First-principles data

TaTl3S4 in I-43m
functional: r2SCAN with spin-orbit coupling
Rashba coefficient of the conduction edge in r2SCAN: 0.00 eV Å
valley splitting of the valence edge in r2SCAN: 0.000 meV

KSnAs in P63mc
functional: r2SCAN with spin-orbit coupling
Rashba coefficient of the conduction edge in r2SCAN: 0.56 eV Å
share of the conduction edge's spins on one axis in r2SCAN: 50 %
overall share of the conduction edge's spins on one axis in r2SCAN: 50 %
valley splitting of the valence edge in r2SCAN: 0.000 meV

Al2Mg2Se5 in P2_1
functional: r2SCAN with spin-orbit coupling
Rashba coefficient of the conduction edge in r2SCAN: 0.01 eV Å
valley splitting of the valence edge in r2SCAN: 0.000 meV

BiReO7Te in P2_1
functional: r2SCAN with spin-orbit coupling
Rashba coefficient of the conduction edge in r2SCAN: 0.52 eV Å
share of the conduction edge's spins on one axis in r2SCAN: 100 %
overall share of the conduction edge's spins on one axis in r2SCAN: 100 %
valley splitting of the valence edge in r2SCAN: 0.000 meV

Cd2GeSiAs4 in I-4
functional: r2SCAN with spin-orbit coupling
Rashba coefficient of the conduction edge in r2SCAN: 0.04 eV Å
valley splitting of the valence edge in r2SCAN: 0.000 meV

Sn5Pb4Cs4 in I4mm
functional: r2SCAN with spin-orbit coupling
Rashba coefficient of the conduction edge in r2SCAN: 0.35 eV Å
share of the conduction edge's spins on one axis in r2SCAN: 95 %
overall share of the conduction edge's spins on one axis in r2SCAN: 88 %
valley splitting of the valence edge in r2SCAN: 0.000 meV